Computed values

trigonal Sr3FeTc2O9 (P-3m1) by r2SCAN+U -> plasma frequency 1.52 eV, rms Fermi velocity 2.13 ×10⁵ m/s, resistivity times mean free path 46.7 ×10⁻¹⁶ Ω m², lowest plasma frequency 0.21 eV, highest plasma frequency 1.86 eV, resistivity times mean free path along best axis 31.3 ×10⁻¹⁶ Ω m²
LaPt3Al5 (Pnma) by DFT (r2SCAN) -> plasma frequency 4.09 eV, rms Fermi velocity 5.66 ×10⁵ m/s, resistivity times mean free path 17.7 ×10⁻¹⁶ Ω m², lowest plasma frequency 2.79 eV, highest plasma frequency 5.89 eV, resistivity times mean free path along best axis 9.23 ×10⁻¹⁶ Ω m²